Simulation summary

| Crystal | System | Theory | Remark | Result |
|---|---|---|---|---|
| clean TiN(100) | C atom (in C2H6N; bonded to 3 H and N; one of 2 alike) of the adsorbed product of the step SiH(NMe2)3 → SiH(NMe2)2* + NMe2*, adsorbate coverage of 0.86 per nm² | r2SCAN ΔSCF on r2SCAN+rVV10 geometries | not checked against measurements; the program warned about the relaxation's electronic state; the product may have lower forms | initial-state part of the C 1s shift (relative to C bonded to 3 H and N in gaseous SiH(NMe2)3, after adding the adsorbate-free surface's work function) -0.33 eV |
| aminated m-HfO$_{2}$(001) (3.8 μ-NH$_{2}$ nm⁻², 3.8 μ-OH nm⁻²) | C atom (in CO2; bonded to 2 O, and to N of the surface) of reacted CO2 (turned into CH2NO2 (with NH2 from the slab, on Hf)), adsorbate coverage of 0.95 per nm² | r2SCAN ΔSCF on r2SCAN+rVV10 geometries | not checked against measurements; the surface is metastable, as it has a lower form; other products may be lower | initial-state part of the C 1s shift (relative to C bonded to 2 O in gaseous CO2) -0.63 eV |
| pristine Co(0001) | C atom (bonded to 3 H and C; 3.8 Å above the adsorbate-free surface's top heavy atom) of intact adsorbed AlEt3, adsorbate coverage of 1.19 per nm² | r2SCAN ΔSCF on r2SCAN+rVV10 geometries | not checked against measurements; partly dissociated, with a bond stretched by over 18%; at best metastable, as a reacted form is lower | initial-state part of the C 1s shift (relative to C bonded to 3 H and C in gaseous AlEt3, after adding the adsorbate-free surface's work function) 0.85 eV |
| Ru(0001)-(2×2) with 0.25 ML of O in hcp sites | C atom (in C13H17HfO; bonded to H, 2 C and Hf; one of 8 alike) of reacted Hf(MeCp)2Me(OMe) (split into C13H17HfO (on O) and CH3 (on Ru)), adsorbate coverage of 0.57 per nm² | r2SCAN ΔSCF on r2SCAN+rVV10 geometries | not checked against measurements; other products may be lower | initial-state part of the C 1s shift (relative to C bonded to H, 2 C and Hf in gaseous Hf(MeCp)2Me(OMe), a mean over 8 such atoms, after adding the adsorbate-free surface's work function) 1.46 eV |
| (101)-oriented α-cristobalite SiO$_{2}$ with a single-silanol surface concentration of 4.9 × 10¹⁴ cm⁻² | C atom (in C8H17FeN2; bonded to 3 H and C; C-C 1.53 Å; one of 4 alike) of the adsorbed product of the step O-H* + Fe(iPr-amd)2 → O-Fe(iPr-amd)* + HiPr-amd (iPr-amd = N,N'-diisopropylacetamidinato), adsorbate coverage of 0.61 per nm² | r2SCAN ΔSCF on r2SCAN+rVV10 geometries | not checked against measurements; the product may have lower forms | initial-state part of the C 1s shift (relative to C bonded to 4 H in gaseous CH4) 0.60 eV |
| hydroxylated (010) face of beta-Ga$_{2}$O$_{3}$ bearing 5.8 terminal and 5.8 bridging OH groups per square nanometer | C atom (in CHO2; bonded to H and 2 O) of the adsorbed product of the step OH* + HCOOH → O2CH* + H2O, adsorbate coverage of 0.73 per nm² | r2SCAN ΔSCF on r2SCAN+rVV10 geometries | not checked against measurements; the product may have lower forms | initial-state part of the C 1s shift (relative to C bonded to H and 2 O in gaseous HCOOH) -0.01 eV |
| clean Si$_{0.5}$Ge$_{0.5}$(100)-p(2×2) with buckled dimers | C atom (bonded to H and 2 C; C-C 1.38 to 1.43 Å) of intact adsorbed Ru(EtCp)2, adsorbate coverage of 0.82 per nm² | r2SCAN ΔSCF on r2SCAN+rVV10 geometries | not checked against measurements; one random arrangement of the alloy; partly dissociated, with a bond stretched by over 18% | initial-state part of the C 1s shift (relative to C bonded to H, 2 C and Ru in gaseous Ru(EtCp)2, 1.43, 1.43 and 2.18 Å from its heavy neighbours) 1.08 eV |
| AlN(0001) with 0.75 F per top-layer Al atom | C atom (bonded to O, and to Al of the surface) of intact adsorbed CO, adsorbate coverage of 1.00 per nm² | r2SCAN ΔSCF on r2SCAN+rVV10 geometries | not checked against measurements; the slab has an unscreened polarization field; a bond of the surface opens | initial-state part of the C 1s shift (relative to C bonded to O in gaseous CO) 2.02 eV |
| clean GaAs(110) | C atom (bonded to 3 H and Pt; C-Pt 2.06 Å; one of 2 alike) of intact adsorbed Pt(MeCp)Me3, adsorbate coverage of 0.74 per nm² | r2SCAN ΔSCF on r2SCAN+rVV10 geometries | not checked against measurements; partly dissociated, with a bond stretched by over 18% | initial-state part of the C 1s shift (relative to C bonded to 3 H and Pt in gaseous Pt(MeCp)Me3) 0.71 eV |